DFT results

TiGa3 (space group Pm-3m) by r²SCAN → N(E) within ~0.2 eV of E<sub>F</sub> 0.516 states/eV per atom
GeSb<sub>2</sub>Te<sub>4</sub> (space group R-3m) by GGA-PBE (remark: doubtful) → N(E) within ~0.2 eV of E<sub>F</sub> 0.327 states/eV per atom
Ti<sub>2</sub>Nb<sub>3</sub>N<sub>5</sub> (space group C2/m) by GGA-PBEsol → N(E) within ~0.2 eV of E<sub>F</sub> 0.425 states/eV per atom
ZrTiPt<sub>2</sub>Si<sub>4</sub> (space group Pm) by PW91 → N(E) within ~0.2 eV of E<sub>F</sub> 0.358 states/eV per atom
IrPt<sub>2</sub>PdSi<sub>4</sub> (space group Pm), uniaxially strained by +3% along [001] by GGA-PBE → N(E) within ~0.2 eV of E<sub>F</sub> 0.259 states/eV per atom, energy relative to the unstrained structure 7.896 meV/atom, uniaxial stress (tension positive) 5.453 GPa
PdNi<sub>3</sub> (space group Cmmm), uniaxially strained by +0.5% along [001] by GGA-PBE → N(E) within ~0.2 eV of E<sub>F</sub> 1.677 states/eV per atom, near-E<sub>F</sub> spin polarization -80.20 %, maximum local spin moment 0.748 Bohr magnetons, energy relative to the unstrained structure 0.166 meV/atom, uniaxial stress (tension positive) 0.974 GPa
PtNi<sub>3</sub> (space group Pmmm), uniaxially strained by +2.4% along [010] by WC → N(E) within ~0.2 eV of E<sub>F</sub> 1.580 states/eV per atom, near-E<sub>F</sub> spin polarization -72.67 %, maximum local spin moment 0.697 Bohr magnetons
Li<sub>2</sub>SrGa<sub>2</sub> (space group I4/mmm), (001) biaxial strain, ε = +2% by DFT-LDA → N(E) within ~0.2 eV of E<sub>F</sub> 0.319 states/eV per atom